rock-salt indium phosphide, Pd_In, 1 in 16 | DFT (PBEsol) | substitution energy: -0.51 eV
Co1 La6 Rh1 (R-3), (11-20) facet, 10.1 Å film | hybrid DFT (HSE06) | density of states within about 0.2 eV of the Fermi level: 0.876 states/eV per atom
Au1 N2 Sb1 Ti4 (P-6m2), Pb_Sb, 1 in 4 | PET-OMAD-S (machine-learned potential) | substitution energy: 0.48 eV
Fe5WSi4 (P4/mmm), (110) surface, 3.8 Å film | DFT (r2SCAN) (remark: doubtful) | work function: 4.56 eV
Mo15 Sb10 Si2 (C2/m), far pair | hybrid DFT (HSE06) | density of states within about 0.4 eV of the Fermi level: 0.380 states/eV per atom
Hf2 Mo1 N6 Nb3 (Amm2) | DFT (r2SCAN) | energy of formation: -1.29 eV/atom
CoNiGe (P-62m), (10-10) surface, 5.7 Å film | DFT (r2SCAN) | net moment: 0.61 μB/atom
Bi1 La1 Ni1 (F-43m), (110) facet, 11.7 Å film | hybrid DFT (HSE06) | computed band gap: 0.42 eV
Br6 Mn1 V2 (C2/m), two-dimensional (2D) nanosheet, 1 layer | DFT (LDA) (remark: not the ground state) | net moment: 1.22 μB/atom
YMo2W2Cu3O12 (C2/m) | PBEsol+DMFT | computed band gap: 0.34 eV
In3 Zn2, (100)-oriented film, about 11 Å thick | hybrid DFT (HSE06) | computed band gap: 0.00 eV
Nb2 Pt3 (Immm), (001) facet, 21.2 Å film | vdW-DF3-opt1 | density of states within about 0.2 eV of the Fermi level: 0.914 states/eV per atom
FeCo5 (Cmmm), (010) surface, 10.5 Å film | DFT (r2SCAN) | mean distance to the nearest neighbour: 2.465 Å | distance between the film's outermost nuclei: 8.878 Å | shortest distance between two atoms: 2.431 Å
Ag2HgSnS3Se (Cm), O substituting for S (site 1 of 2), 1 in 12 | DFT (PBEsol) | substitution energy: -0.42 eV
Cs1 La2 O4 Rb1 (P-6m2), Ba_La, 1 in 8 | DFT (r2SCAN) | substitution energy: 4.44 eV
Ag2 Sb1 Sc1 (P4/mmm), Ta_Sc, 1 in 8 | r2SCAN+D3(BJ)-ATM+SOC (remark: doubtful) | substitution energy: 2.75 eV